DFT results

[DFT (LDA)] Zn5HgTe6 (P3m1): formation energy per atom = -0.3 eV/atom
[DFT-PBEsol] PbZnSSe (P3m1, trigonal): electron band mass = 0.57 m₀
[PET-OMat-S (machine-learned potential)] ordered Si0.5Ge0.25Sn0.25 (P3m1, trigonal), -4.5% equibiaxial strain in (0001): mean atomic volume = 24 A^3/atom
[DFT-PBEsol] Sc2GeSiO7 (Cm, monoclinic), +1.6% equibiaxial strain in (001): mean atomic volume = 12 A^3/atom